Al5As4Sb (space group Imm2), +3.6% biaxial strain in the (001) plane by PBEsol -> ΔE vs. the undeformed cell 17.96 meV atom⁻¹, ⟨σ_∥⟩ (tension positive) 3.215 GPa
orthorhombic Mn3Sn2 (space group Pnma), [100]–[010] shear strain: +1.8% by HSE06 (remark: doubtful) -> ΔE vs. the undeformed cell 0.760 meV atom⁻¹, stress in shear 0.656 GPa
orthorhombic LiCuZnHfS4 (space group P222), -1% axial strain in the [010] direction by PET-MAD-S 1.6 (machine-learned potential) -> ΔE vs. the undeformed cell 0.210 meV atom⁻¹, tension-positive uniaxial stress -0.332 GPa
A15 Nb3Si (space group Pm-3n), +2.4% uniaxial strain along [001] by r2SCAN (remark: doubtful) -> ΔE vs. the undeformed cell 3.695 meV atom⁻¹
triclinic Cd2Hg2Te3S (space group P1), -3% axial strain along [001] at fixed cross-section by PBEsol (remark: doubtful: it relaxed to a cell whose proportions differ from the given one's by over 8%) -> ΔE vs. the undeformed cell 5.455 meV atom⁻¹, tension-positive uniaxial stress -1.743 GPa
BaSrCo4P8 (space group P4/mmm), +3% biaxial strain in the (001) plane, other dimensions held by r2SCAN (remark: doubtful) -> ΔE vs. the undeformed cell 23.25 meV atom⁻¹
HfTiGe2O8 (space group I-4), -1.6% biaxial strain in the (001) plane by PET-MAD-S 1.6 (machine-learned potential) -> ΔE vs. the undeformed cell 8.223 meV atom⁻¹, ⟨σ_∥⟩ (tension positive) -8.452 GPa
tetragonal Co3Pt (space group I4/mmm), -4.5% axial strain in the [001] direction by MEAM (force field) -> ΔE vs. the undeformed cell 13.34 meV atom⁻¹, tension-positive uniaxial stress -10.19 GPa